Calculated properties

compound, space group, system, method, result
NiIn3, "C2/m, #12", -, vdW-DF-cx, mean atomic volume 20.9 Å3/atom
TiTaAl4, "Imma, #74", "Si_Al center (site 2 of 4), 1 in 16", DFT (PBE), electronic density of states near the Fermi level (within about 0.4 eV) 0.485 states/eV per atom
B2 cobalt aluminide(1 1 0), -, 6.0 Å film, vdW-DF-cx, electronic density of states near the Fermi level (within about 0.2 eV) 0.847 states/eV per atom
Mo2RuIrO8, Cmmm, "neutral O vacancy (next to 1 Ir and 2 Mo), 24-atom cell, from the pure elements", DFT (PBE), ΔE_f 4.07 eV